Simulation summary

VSiC₂ [Pm] | PET-OMat-S (machine-learned potential) | atomic volume: 11.1 Å^3/atom
W₂Fe₄ZnSn [R3̄m], ↑↓↑↓ spin stacking of (101̄0) planes | DFT-PBE | D(E) averaged from about 0.4 eV below to about 0.4 eV above EF: 0.629 states/eV per atom | max. atomic spin moment ms: 1.060 μB | ΔE relative to the FM-initialized calculation: 7.40 meV per Fe atom
AlGaO₃ [R3c], biaxially strained by +3.6% in the (0001) plane, cell otherwise fixed | DFT-r2SCAN (remark: without LO-TO splitting) | highest phonon wavenumber at q = 0 (without LO–TO splitting): 659 cm^-1
MnTe (manganese monotelluride) [P6₃/mmc], under +0.75% shear between [0001] and [11̄00] | DFT-PBEsol | mean Fermi velocity ⟨vF⟩: 3.313 10⁵ m/s | max. atomic spin moment ms: 3.744 μB | strain energy: 0.112 meV atom⁻¹ | shear stress: 0.239 GPa; vs lab value: unstrained MnTe (NiAs type, P63/mmc): ordered moment 5 μB (for Mn)
MnFe2Ni3 [P4/mmm] | MACE-MPA-0 (machine-learned potential) (remark: without LO-TO splitting) | highest phonon wavenumber at q = 0 (without LO–TO splitting): 248 cm^-1
Fe2CoPt5 [P4/mmm] | r2SCAN+rVV10 | net magnetization: 1.33 Bohr magnetons per atom
Pb₃SnS₄ [P4/mmm], (110) in-plane biaxial strain of +1.6% | PBE0 | calculated VBM–CBM gap: 0.34 eV
ZrFe₆Ge₆ [P6/mmm] | DFT (LDA) | net magnetization: 0.64 Bohr magnetons per atom